{"formula": "body-centered cubic vanadium", "case": "r²SCAN geometry", "xc": "DFT (PBEsol)", "mean Fermi velocity v_F [×10⁵ m/s]": 4.74}
{"formula": "CaCdGe", "sg": "P-62m", "case": "r2SCAN structure", "xc": "r²SCAN + spin-orbit coupling", "remark": "its Fermi surface is small, so slight doping could change this greatly", "mean Fermi velocity v_F [×10⁵ m/s]": 4.73}
{"formula": "YNiIn2", "sg": "Cmcm, #63", "case": "r2SCAN-relaxed structure, a < c < b", "xc": "r2SCAN meta-GGA", "mean Fermi velocity v_F [×10⁵ m/s]": 5.46}
{"formula": "YPdGa", "sg": "Pnma", "case": "r2SCAN structure, axes b < a < c", "xc": "LAK", "mean Fermi velocity v_F [×10⁵ m/s]": 4.74}
{"formula": "ZrBi", "sg": "Cmcm", "case": "r2SCAN structure, axes a < b < c", "xc": "LAK", "mean Fermi velocity v_F [×10⁵ m/s]": 2.95}
{"formula": "La5Cu4P4O4Cl2", "sg": "I4/mmm", "case": "r2SCAN structure", "xc": "HSE06 hybrid DFT", "mean Fermi velocity v_F [×10⁵ m/s]": 5.86}
{"formula": "NbReSi", "sg": "Ima2, #46", "case": "r²SCAN meta-GGA geometry, axes labelled b, a, c from longest to shortest", "xc": "r²SCAN + spin-orbit coupling", "mean Fermi velocity v_F [×10⁵ m/s]": 2.14}
{"formula": "KRh2P2", "sg": "I4/mmm, #139", "case": "r²SCAN geometry", "xc": "HSE06 hybrid DFT", "mean Fermi velocity v_F [×10⁵ m/s]": 7.19}
{"formula": "LiIr3", "sg": "Imm2, #44", "case": "r2SCAN-relaxed structure, a < c < b", "xc": "LAK", "mean Fermi velocity v_F [×10⁵ m/s]": 6.16}
{"formula": "LaSn", "sg": "Cmcm, #63", "case": "r²SCAN meta-GGA geometry, axes labelled b, a, c from longest to shortest", "xc": "LAK", "mean Fermi velocity v_F [×10⁵ m/s]": 4.28}
{"formula": "TaFeP", "sg": "Pnma", "case": "r2SCAN structure, axes b < a < c", "xc": "HSE06 hybrid DFT", "mean Fermi velocity v_F [×10⁵ m/s]": 3.66}
{"formula": "dhcp La", "sg": "P63/mmc", "case": "r2SCAN structure", "xc": "DFT (PBEsol)", "remark": "the structure isn't fully relaxed; the lattice has imaginary phonons at 295 K in one or more functionals", "mean Fermi velocity v_F [×10⁵ m/s]": 3.56}
{"formula": "inverse perovskite Ba3PbO", "case": "r²SCAN geometry", "xc": "HSE06 hybrid DFT", "remark": "without dispersion, so weakly bound layers or chains may lie too far apart; its Fermi surface is small, so slight doping could change this greatly; it has a gap, or nearly one, in some functional, so may be no metal", "mean Fermi velocity v_F [×10⁵ m/s]": 5.71}
{"formula": "LiIrAl2", "sg": "Fm-3m, #225", "case": "r²SCAN geometry", "xc": "r2SCAN meta-GGA", "mean Fermi velocity v_F [×10⁵ m/s]": 9.07}
{"formula": "YRh2Si", "sg": "P63/mmc, #194", "case": "r²SCAN geometry", "xc": "r²SCAN + spin-orbit coupling", "mean Fermi velocity v_F [×10⁵ m/s]": 4.98}
{"formula": "Nb3B3C", "sg": "Cmcm", "case": "r2SCAN structure, axes c < a < b", "xc": "HSE06 hybrid DFT", "mean Fermi velocity v_F [×10⁵ m/s]": 6.63}
{"formula": "Pt5GaP", "sg": "P4/mmm", "case": "r2SCAN structure", "xc": "LAK", "remark": "the lattice has imaginary phonons at 295 K in one or more functionals", "mean Fermi velocity v_F [×10⁵ m/s]": 6.88}
{"formula": "Pt2Si3", "sg": "P63/mmc, #194", "case": "r²SCAN geometry", "xc": "LAK", "mean Fermi velocity v_F [×10⁵ m/s]": 10.1}
{"formula": "ScSn2", "sg": "I41/amd, #141", "case": "r²SCAN geometry", "xc": "LAK", "mean Fermi velocity v_F [×10⁵ m/s]": 6.39}
{"formula": "TaTe4", "sg": "P4/mcc", "case": "r2SCAN structure", "xc": "DFT (PBEsol)", "remark": "without dispersion, so weakly bound layers or chains may lie too far apart", "mean Fermi velocity v_F [×10⁵ m/s]": 4.60}
{"formula": "NbOsTe4", "sg": "Pmn21, #31", "case": "relaxed using the r2SCAN functional, a the shortest axis and c the longest", "xc": "r²SCAN + spin-orbit coupling", "remark": "without dispersion, so weakly bound layers or chains may lie too far apart", "mean Fermi velocity v_F [×10⁵ m/s]": 2.73}
{"formula": "CaMgPb", "sg": "Pnma, #62", "case": "crystal structure from r2SCAN, cell edges b, a, c in order of increasing length", "xc": "r2SCAN meta-GGA", "remark": "its Fermi surface is small, so slight doping could change this greatly", "mean Fermi velocity v_F [×10⁵ m/s]": 2.63}
{"formula": "Li2Pd", "sg": "P6/mmm", "case": "r2SCAN structure", "xc": "r²SCAN + spin-orbit coupling", "remark": "the lattice has imaginary phonons at 295 K in one or more functionals", "mean Fermi velocity v_F [×10⁵ m/s]": 9.51}
{"formula": "rock-salt hafnium nitride", "sg": "Fm-3m, #225", "case": "r²SCAN geometry", "xc": "DFT (PBEsol)", "mean Fermi velocity v_F [×10⁵ m/s]": 11.3}